Formula & System & Functional & Remark & ΔE$_{pen}$ of the molecule through the layer, relative to the free gas-phase molecule [eV] \\
\hline
AlH(CH$_{3}$)$_{2}$ at Al-terminated TiAl(110) (γ phase) precovered by 7.3 Br per nm² & 1.37 nm² cell & RPBE//rev-vdW-DF2 & the layer has a lower arrangement that the search missed; may include a further rebuilding of the surface; a rough estimate, and no saddle & 0.56 \\